Computed values

Q: What does ωB97M-V without VV10//ωB97X-D3(BJ) give for gaseous CoO2 (name: cobalt dioxide) (remark: not checked against measurements; a ground state's spin is unsure; spin-contaminated)?
A: The mean static electronic polarizability is 5.32 Å³.

Q: What does PW6B95-D3(BJ)//ωB97X-D3(BJ) give for the metathesis reaction WCl<sub>6</sub> + Al(C<sub>2</sub>H<sub>5</sub>)<sub>3</sub> → W(C<sub>2</sub>H<sub>5</sub>)Cl<sub>5</sub> + Al(C<sub>2</sub>H<sub>5</sub>)<sub>2</sub>Cl in the gas phase (remark: not checked against measurements)?
A: The activation enthalpy at 298 K (from separated reactants, singlet path) is 38.6 kJ/mol.